When tantalum replacing hafnium in Hf2TiNbSi8 (C222) (substitution level 1/8) is calculated with AM05, the density of states within about 0.4 eV of the Fermi level is 0.265 states/eV per atom.
When the (110) TiNbV surface (P4/nmm) (8.9 Å thick) is calculated with DFT-HSE06, the calculated band gap is 0.00 eV.
When the (010) Sc6ZnSe5 surface (C2/m) (17.2 Å thick) is calculated with DFT-PBEsol, the surface energy is 0.99 J/m².
When LaRhBN (P4/nmm) is calculated with DFT-PBEsol, the calculated band gap is 0.00 eV.
When the (110) CrMnAl2 surface (P4mm) (6.1 Å thick) is calculated with vdW-DF2, the density of states within about 0.2 eV of the Fermi level is 0.368 states/eV per atom.
We ran optB88-vdW on the neutral rhodium vacancy in V6RhGa (Pm-3) (simulation box of 32 atoms) and found that its density of states within about 0.4 eV of the Fermi level is 1.219 states/eV per atom.
We ran DFT-HSE06 on ordered Mg0.5Zn0.5Ni2 (F-43m) and found that its density of states within about 0.4 eV of the Fermi level is 0.625 states/eV per atom.
We ran vdW-DF3-opt1 on the (11-20) Hf2GaN surface (R3m) (9.5 Å thick) and found that its work function is 3.62 eV.
When Si8C7Ge (Amm2) is calculated with DFT-PBEsol, the density of states within about 0.4 eV of the Fermi level is 0.043 states/eV per atom.
We ran DFT-HSE06 on cobalt replacing rhodium in AgRhF4 (P21/c) (substitution level 1/4) and found that its calculated gap between filled and empty levels is 1.787 eV, its net spin moment of the cell is 4 μB and its largest spin moment on one atom is 3.238 μB.
We ran DFT-HSE06 on the (11-20) MgPbSnSe3 surface (P3m1) (8.3 Å thick) and found that its surface energy is 0.19 J/m².
We ran DFT-HSE06 on a (100)-cut slab of Nb2In5 (thickness ~10 Å, Al replacing the outermost In atoms) and found that its calculated band gap is 0.00 eV.
When the (010) PdNiTe surface (Pnma) (9.4 Å thick) is calculated with DFT-PBEsol, the work function is 4.69 eV.
When Sc3SiSe2 (C2/c) is calculated with DFT-PBEsol, the bulk modulus is 87 GPa.
We ran DFT-r2SCAN on Ti2Ag3 (I4/mmm) and found that its magnetic moment is 0.44 μB per atom.
We ran DFT (LDA) on the (101) ScZr4Cu surface (P4/mmm) (12.3 Å thick) and found that its density of states within about 0.2 eV of the Fermi level is 1.244 states/eV per atom.
We ran HISS on Ga2SeS (Cm) and found that its calculated band gap is 2.36 eV.
We ran DFT-PBEsol on Sb substituting for Si in Li2CdSiO4 (Pmn21) (1 in 4) and found that its calculated widest gap near the Fermi level is 2.051 eV and its calculated gap between filled and empty levels is 0.000 eV.
When the (100) LaRhPdGa2 surface (P4/nmm) (6.5 Å thick) is calculated with DFT-HSE06, the work function is 3.72 eV.
We ran r²SCAN-L on the neutral silicon vacancy (next to 4 Si) in Si3C (P-3m1) (32-atom supercell, Si-rich conditions) (remark: doubtful) and found that its formation energy is 0.83 eV.
We ran DFT-HSE06 on Hf2PtGa2 (C2/m) and found that its calculated band gap is 0.00 eV.
We ran DFT-HSE06 on the neutral platinum vacancy in Mg4Rh2PtAu (R-3m) (simulation box of 32 atoms) and found that its density of states within about 0.4 eV of the Fermi level is 0.195 states/eV per atom.
When Pd2NiTe4 (C2/m) is calculated with DFT-PBEsol (remark: without LO-TO splitting), the highest zone-center phonon is 187 cm⁻¹.
When cobalt replacing palladium (14-fold site) in Pd3B (Pnma) (substitution level 1/24) is calculated with DFT-r2SCAN, the substitution energy is 0.84 eV.